Simulation summary

| compound | space group | functional | remark | result | experiment |
|---|---|---|---|---|---|
| VTiS3 | R-3, rhombohedral | r²SCAN | - | largest atom-resolved magnetic moment 2.01 μB; μ0M 0.00 T; energy gain of the FM state over the most stable alternative spin configuration -49 meV per magnetic atom | - |
| mullite-type Mn2PrO5 | - | r2SCAN+U | 4f moments left out | largest atom-resolved magnetic moment 3.28 μB; μ0M 0.00 T; energy gain of the FM state over the most stable alternative spin configuration -3 meV per magnetic atom | - |
| K2TlGdI6 | C2 | r2SCAN+rVV10 | the magnetic order is undecided | largest atom-resolved magnetic moment 7.01 μB; μ0M 0.18 T; energy gain of the FM state over the most stable alternative spin configuration 0.0 meV per magnetic atom | - |
| Ca2V3O8 | C2/m | r2SCAN+U+rVV10 | the magnetic order is undecided | largest atom-resolved magnetic moment 0.81 μB; μ0M 0.23 T; energy gain of the FM state over the most stable alternative spin configuration 0.0 meV per magnetic atom | - |
| Mg2CoCr3S8 | R-3m | r²SCAN | - | largest atom-resolved magnetic moment 2.76 μB; μ0M 0.00 T; energy gain of the FM state over the most stable alternative spin configuration -4 meV per magnetic atom | - |
| Mn4CaO8 | P21/c, monoclinic | HSE06 | - | largest atom-resolved magnetic moment 3.25 μB; μ0M 0.00 T; energy gain of the FM state over the most stable alternative spin configuration -23 meV per magnetic atom | - |
| Mn2Fe5Al | R-3m | r²SCAN | - | largest atom-resolved magnetic moment 3.22 μB; μ0M 2.26 T; absolute spin polarisation at the Fermi level 53 %; energy gain of the FM state over the most stable alternative spin configuration 15 meV per magnetic atom | - |
| CeCrB2O6 | R-3, rhombohedral | r2SCAN+U | - | largest atom-resolved magnetic moment 2.47 μB; μ0M 0.43 T; energy gain of the FM state over the most stable alternative spin configuration 2 meV per magnetic atom | - |
| RuCoSrO5 | C2/c, monoclinic | r²SCAN | - | largest atom-resolved magnetic moment 2.59 μB; μ0M 0.11 T | - |
| WTiCa2O6 | P21/c, monoclinic | r2SCAN+U | - | largest atom-resolved magnetic moment 0.85 μB; μ0M 0.00 T; energy gain of the FM state over the most stable alternative spin configuration -14 meV per magnetic atom | - |
| Gd3Ni7B2 | P63/mmc | r²SCAN | the magnetic order is undecided | largest atom-resolved magnetic moment 7.12 μB; μ0M 0.53 T; absolute spin polarisation at the Fermi level 9 %; energy gain of the FM state over the most stable alternative spin configuration -4 meV per magnetic atom | saturation moment per atom 1.74 μB (4.2 K, at 7 T) |
| VMn2O5 | Pnma, orthorhombic | r²SCAN | the magnetic order is undecided | largest atom-resolved magnetic moment 4.02 μB; μ0M 0.12 T; energy gain of the FM state over the most stable alternative spin configuration -23 meV per magnetic atom | - |
| AlPt6Cr | P4/mmm, tetragonal | r²SCAN | - | largest atom-resolved magnetic moment 3.17 μB; μ0M 0.30 T; absolute spin polarisation at the Fermi level 41 %; energy gain of the FM state over the most stable alternative spin configuration 17 meV per magnetic atom | - |
| Al3GaCo3 | R-3m, rhombohedral | r²SCAN | the magnetic order is undecided | largest atom-resolved magnetic moment 0.68 μB; μ0M 0.00 T; absolute spin polarisation at the Fermi level 0.00 %; energy gain of the FM state over the most stable alternative spin configuration -2 meV per magnetic atom | - |
| antiperovskite InTi3N | - | r²SCAN | - | largest atom-resolved magnetic moment 0.39 μB; μ0M 0.00 T; absolute spin polarisation at the Fermi level 0.00 %; energy gain of the FM state over the most stable alternative spin configuration -16 meV per magnetic atom | - |
| Ni5Pt4 | I4/mmm | r²SCAN | - | largest atom-resolved magnetic moment 1.01 μB; μ0M 0.59 T; absolute spin polarisation at the Fermi level 75 %; energy gain of the FM state over the most stable alternative spin configuration 14 meV per magnetic atom | - |
| Co6H | P-31m | r²SCAN | - | largest atom-resolved magnetic moment 1.79 μB; μ0M 1.84 T; absolute spin polarisation at the Fermi level 65 %; energy gain of the FM state over the most stable alternative spin configuration 137 meV per magnetic atom | - |
| Fe7Mn6 | I4/mmm, tetragonal | r²SCAN | - | largest atom-resolved magnetic moment 3.41 μB; μ0M 0.13 T; absolute spin polarisation at the Fermi level 8 %; energy gain of the FM state over the most stable alternative spin configuration -52 meV per magnetic atom | - |
| V2Ga5 | P4/mbm | r²SCAN | - | largest atom-resolved magnetic moment 1.74 μB; μ0M 0.00 T; absolute spin polarisation at the Fermi level 0.00 %; energy gain of the FM state over the most stable alternative spin configuration -125 meV per magnetic atom | - |
| RhTh3Te2 | P4/mmm | r2SCAN+rVV10 | the magnetic order is undecided | largest atom-resolved magnetic moment 0.23 μB; μ0M 0.09 T; absolute spin polarisation at the Fermi level 16 %; energy gain of the FM state over the most stable alternative spin configuration 1 meV per magnetic atom | - |
| Cu2Ni7 | I4/mmm, tetragonal | r²SCAN | the magnetic order is undecided | largest atom-resolved magnetic moment 0.82 μB; μ0M 0.58 T; absolute spin polarisation at the Fermi level 69 %; energy gain of the FM state over the most stable alternative spin configuration 1 meV per magnetic atom | - |
| Ru4Cu3YO12 | Im-3, cubic | r²SCAN | - | largest atom-resolved magnetic moment 0.83 μB; μ0M 0.23 T; absolute spin polarisation at the Fermi level 100 % | - |
| Hf2Y2N3 | R-3m, rhombohedral | r²SCAN | the magnetic order is undecided | largest atom-resolved magnetic moment 0.07 μB; μ0M 0.06 T; absolute spin polarisation at the Fermi level 9 % | - |
| Co4Nb9Ge | I4/mcm, tetragonal | r²SCAN | the magnetic order is undecided | largest atom-resolved magnetic moment 1.31 μB; μ0M 0.00 T; absolute spin polarisation at the Fermi level 0.00 %; energy gain of the FM state over the most stable alternative spin configuration -30 meV per magnetic atom | - |
| V2ScO6 | P1, triclinic | r2SCAN+U | - | largest atom-resolved magnetic moment 0.73 μB; μ0M 0.12 T; energy gain of the FM state over the most stable alternative spin configuration 5 meV per magnetic atom | - |
| FeMnCl4 | R-3m, rhombohedral | r2SCAN+U+rVV10 | the magnetic order is undecided | largest atom-resolved magnetic moment 4.49 μB; μ0M 0.09 T; energy gain of the FM state over the most stable alternative spin configuration -1 meV per magnetic atom | - |
| CrTiVS4 | Cm | r²SCAN | - | largest atom-resolved magnetic moment 2.61 μB; μ0M 0.00 T; energy gain of the FM state over the most stable alternative spin configuration -33 meV per magnetic atom | - |
| Fe4MnZnO8 | F-43m, cubic | r²SCAN | - | largest atom-resolved magnetic moment 3.91 μB; μ0M 1.16 T; energy gain of the FM state over the most stable alternative spin configuration -187 meV per magnetic atom | Mn0.5Zn0.5Fe2O4 (alloy, Fd-3m): saturation magnetisation 0.25 T (ceramic) |
| EuNa2GeS4 | I-42m, tetragonal | r²SCAN | the magnetic order is undecided | largest atom-resolved magnetic moment 6.89 μB; μ0M 0.43 T; energy gain of the FM state over the most stable alternative spin configuration 0.0 meV per magnetic atom | - |
| Fe8Co2Ge | C2/m | r²SCAN | - | largest atom-resolved magnetic moment 2.90 μB; μ0M 2.21 T; absolute spin polarisation at the Fermi level 38 %; energy gain of the FM state over the most stable alternative spin configuration 117 meV per magnetic atom | - |
| Al2Co3Si | P4/mmm, tetragonal | r²SCAN | - | largest atom-resolved magnetic moment 0.69 μB; μ0M 0.25 T; absolute spin polarisation at the Fermi level 62 %; energy gain of the FM state over the most stable alternative spin configuration 13 meV per magnetic atom | - |
| Ni2BiBP2O10 | P21/m, monoclinic | r2SCAN+U | - | largest atom-resolved magnetic moment 1.73 μB; μ0M 0.00 T; energy gain of the FM state over the most stable alternative spin configuration -2 meV per magnetic atom | - |